| formula | symmetry | theory | remark | formation energy [eV/atom] |
|---|---|---|---|---|
| Al4GeHfO14Si2 | Cm | MACE-MPA-0 (machine-learned potential) | - | -2.94 |
| GeO8Si2Sn | Pm | PBE | doubtful: it includes the strain energy of another functional's geometry | -1.97 |
| Mn2Ni4HgGe | R-3m | LDA | - | -0.03 |
| Hf3S6Se2Zr | Cm | PBE+D3(BJ) | - | -1.59 |
| SnWSe4 | P2/m | LDA | - | -0.28 |
| MgO4Zn3 | Pm | LAK | doubtful: it includes the strain energy of another functional's geometry | -2.09 |
| ScBN2 | Amm2 | MACE-MPA-0 (machine-learned potential) | doubtful: it includes the strain energy of another functional's geometry | -0.85 |
| Cl3Li2P3Ta2 | Amm2 | PBE | - | -0.59 |